| compound | system | method | remark | shortest distance from C to the nearest C [Å] | shortest distance from C to the nearest Ti [Å] | shortest distance from C to the nearest Si [Å] | shortest distance from Ti to the nearest Ti [Å] | shortest distance from Ti to the nearest Si [Å] | shortest distance from Si to the nearest Si [Å] |
|---|---|---|---|---|---|---|---|---|---|
| structurally amorphous Ti36Si54C10 | melt-quenched | PBEsol | some light atoms bonded to each other; a learned potential made the glass | 1.42 | 2.00 | 1.84 | 2.69 | 2.39 | 2.30 |